When interstitial C near the nitrided SiO2/4H-SiC(11-20) interface (d = 0.9 Å from interface 2 into the a-SiO2, bonded to 1 N (charge +2), bonded to 1 H, 1 O and 2 Si (charge -2)) is calculated with TASK (remark: one site in one model; the defect moves or rebonds away from this site; the same calculation in HSE06 missed its lab check), the disproportionation energy U_eff for 2 D^q → D^(q+1) + D^(q−1), q = 0 is 2.37 eV.

When the gas-phase reaction Ir(hfac)(CO)2 + H2O → IrH(hfac)(OH)(CO)2 (hfac: hexafluoroacetylacetonate) is calculated with PBE0-D3(BJ)//ωB97X-D3(BJ) (remark: the same calculation in ωB97M-V missed its lab check on activation energies), the enthalpic barrier at 298 K from infinitely separated reactants along the singlet reaction path is 154.4 kJ mol⁻¹.

When the C-C pair (CB–CB) in zinc blende boron nitride (charge-state-specific ground-state geometry) is calculated with HSE06 hybrid DFT (remark: not checked against measurements), the formation energy relative to the unstrained crystal at -1.5% hydrostatic volume strain, charge +1, Fermi energy at the valence band edge is -5 meV, the formation energy relative to the unstrained crystal at +1.5% hydrostatic volume strain, charge +1, Fermi energy at the valence band edge is 4 meV, the E_f(ε) − E_f(0) for charge state q = +1 with E_F at the VBM, biaxial strain ε = -2% in the (001) plane, most favorable orientation is 60 meV, the E_f(ε) − E_f(0) for charge state q = +1 with E_F at the VBM, biaxial strain ε = +2% in the (001) plane, most favorable orientation is 130 meV, the change in defect formation energy at -1% strain under uniaxial stress along [110] for charge state +1, most favorable orientation, Fermi level at the VBM is -26 meV and the change in defect formation energy at +1% strain under uniaxial stress along [110] for charge state +1, most favorable orientation, Fermi level at the VBM is -48 meV.

We ran LAK on r2SCAN geometries on an O atom (bonded to 3 Ga at 1.88 to 1.92 Å) in amorphous oxide of In and Ga in the atomic ratio 1:5 (quenched, defect-free, sample ID 6) (remark: such values missed their lab check; a learned potential made the glass) and found that its ¹⁷O quadrupole coupling C_Q (eQV_zz/h) is 6.13 MHz.

We ran r2SCAN with semicore states on a Ga atom (bonded to 5 O at 1.87 to 1.99 Å) in amorphous In-Ga-Zn oxide (In:Ga:Zn = 1:4:1) (defect-free, quenched sample 6) (remark: such values missed their lab check; a learned potential made the glass) and found that its ⁷¹Ga quadrupolar coupling constant C_Q is -8.1 MHz.

We ran RPBE on diffusion of interstitial He in columbium (Im-3m) (path: the lowest for long-range travel) (remark: an unconfirmed saddle; the same calculation in PBEsol missed its lab check) and found that its lowest principal value of the elastic dipole difference, saddle point minus orientation-averaged ground state (positive = expansive) is 0.2 eV, its intermediate principal component of the activation elastic dipole, saddle point minus orientation-averaged ground state (positive if it expands the crystal) is 0.3 eV and its ΔP_max, largest principal elastic dipole of the transition state after subtracting the orientation-averaged ground-state dipole (positive for dilatation of the crystal) is 0.7 eV.

We ran PBEsol on HSE06 geometries on the S-S pair (SO–SO) in zincite (zinc monoxide) (charge +1, spin 1/2, about Cs symmetry, nucleus: Zn with 3 O at 1.94 to 1.95 Å and 1 S at 2.28 Å, 2.28 Å from the atom with the most spin, mean of 2 alike) (remark: this charge is never the stable one) and found that its zinc-67 nuclear quadrupole coupling constant (NQCC) is 14.4 MHz and its local spin population from Voronoi analysis is 0.006 electrons.

We ran r2SCAN+rVV10//rev-vdW-DF2 on the reaction TiF4(g) + 11/4 Si3H8(g) → TiSi2(s) + 1/2 SiF2(g) + 3 SiH3F(g) + H2(g) + 11/4 SiH4(g) (remark: this method missed its lab check, putting depositions too far uphill) and found that its ΔE_elec of reaction is -0.50 eV, its Gibbs free energy change at 200 °C for gaseous reactants and products each at 1 bar is -2.19 eV, its Gibbs free energy change at 300 °C for gaseous reactants and products each at 1 bar is -2.51 eV and its Gibbs free energy change at 400 °C for gaseous reactants and products each at 1 bar is -2.82 eV.